| Compound | System | Functional | Remark | Result |
|---|---|---|---|---|
| α-cristobalite SiO2(101) surface with 4.9 single silanol groups per nm² | band of the bend of OH bonded to Hf and Si (mixed with the bend of OH bonded to Hf; Hf-O stretch of OH bonded to Hf; the lower in wavenumber of 2 such; 2 modes per cell) at the reacting site before the step Hf-O-H* + SiMe3(NMe2) → Hf-O-SiMe3* + HNMe2 (earlier: HfCl4 binds at O-H and loses Cl as HCl, then H2O replaces the grafted group's Cl with OH, releasing HCl (three times)), 1.6 nm² supercell | DFT-PBEsol | not checked against measurements; less sure, as it couples to atoms that were held | infrared intensity (per cell, field normal to the surface) 14 km/mol |
| pristine Ru(0001) slab | band of the symmetric Ti-Cl stretch of Cl bonded to Ru and Ti (mixed with the Ru-Cl stretch of Cl bonded to Ru and Ti; one mode per cell) at the reacting site before the step TiCl3* → TiCl2* + Cl* (earlier: TiCl4 dissociates at its bond to Cl), 1.0 nm² supercell | rev-vdW-DF2 | not checked against measurements | infrared intensity (per cell, field normal to the surface) 9.5 km/mol |
| Si(100)-2×1 saturated with one NH2 and one H per dimer (NH2 groups aligned on one side of the row) | band of the wag of NH2 bonded to Si (4 modes per cell) at the reacting site before the step N-H* + MoO2Cl2 → N-MoO2Cl* + HCl, 1.2 nm² supercell | DFT-PBEsol | not checked against measurements | infrared intensity (per cell, field normal to the surface) 190 km/mol |
| pristine Mo(110) slab | band of the C-H stretch of CH3 bonded to Al and Mo (the lower in wavenumber of 2 such; one mode per cell) at the reacting site after the step AlHMe2 → AlMe2* + H*, 1.1 nm² supercell | DFT-PBEsol | not checked against measurements; the product may have lower forms | infrared intensity (per cell, field normal to the surface) 1.4 km/mol |
| pristine W(110) slab | band of the symmetric N-C stretch of CH3 bonded to N (one mode per cell) at the reacting site after the step SiMe3(NMe2) → SiMe3* + NMe2*, 1.1 nm² supercell | r2SCAN+rVV10 | not checked against measurements; the product may have lower forms | infrared intensity (per cell, field normal to the surface) 6.5 km/mol |
| pristine Au(111) slab | band of the rock of CH3 bonded to Si (mixed with the antisymmetric Si-C stretch of CH3 bonded to Si; the 2nd highest in wavenumber of 3 such; 2 modes per cell) at the reacting site after the step SiMe3(NMe2) → SiMe3* + NMe2*, 1.2 nm² supercell | r2SCAN+rVV10 | not checked against measurements; the real surface's full reconstruction is left out; the product may have lower forms | infrared intensity (per cell, field normal to the surface) 0.2 km/mol |
| (2×1)-reconstructed Ge(100) surface with each dimer atom capped by a single H | band of the umbrella of CH3 bonded to C (mixed with the wag of CH2 bonded to C and N; one mode per cell) at the reacting site after the step Ge-H* + Hf(NEtMe)4 → Ge-NEtMe* + HfH(NEtMe)3, 1.3 nm² supercell | DFT-PBEsol | not checked against measurements; the product may have lower forms | infrared intensity (per cell, field normal to the surface) 12 km/mol |
| hydroxylated monoclinic HfO2(-111), with 2.3 terminal OH and 2.3 bridging OH per nm² | band of the bend of OH bonded to two Hf (the 3rd highest in wavenumber of 4 such; one mode per cell) at the reacting site after the step O-H* + Si(nPr)Cl3 → O-Si(nPr)Cl2* + HCl, 1.3 nm² cell | DFT-PBEsol | not checked against measurements; the product may have lower forms; rough, from few k-points | infrared intensity (per cell, summed over both in-plane directions) 210 km/mol |
| (0001) surface of β-Si3N4 bearing 6.0 NH2 and 6.0 NH per square nanometer | band of the scissor of NH2 bonded to Si (3 modes per cell) at the reacting site before the step N-H* + SiPh(OMe)3 → N-SiPh(OMe)2* + MeOH, 1.5 nm² supercell | DFT-PBEsol | not checked against measurements | infrared intensity (per cell, field normal to the surface) 88 km/mol |
| a-InGaZnO4 terminated by OH at an areal density of 6.9 nm⁻² | band of the Al-O stretch of OH bonded to Al (mixed with the Al-O stretch of O bonded to Al, Ga and Zn; the higher in wavenumber of 2 such; one mode per cell) at the reacting site after the step O-AlMe(OiPr)* + H2O → O-Al(OH)(OiPr)* + CH4 (earlier: AlMe2(OiPr) monomer binds at O-H and loses Me as CH4), 1.2 nm² supercell | DFT-PBEsol | not checked against measurements; one small patch, and a learned potential made the glass; the product may have lower forms | infrared intensity (per cell, field normal to the surface) 110 km/mol |
| a-Al2O3 terminated by OH at an areal density of 7.2 nm⁻² | band of the bend of OH bonded to two Al (the 2nd highest in wavenumber of 4 such; one mode per cell) at the reacting site after the step O-H* + HfCl4 → O-HfCl3* + HCl, 1.1 nm² supercell | DFT-PBEsol | not checked against measurements; one small patch, and a learned potential made the glass; other bonds also changed, which the equation doesn't show; the product may have lower forms; rough, from few k-points | infrared intensity (per cell, summed over both in-plane directions) 580 km/mol |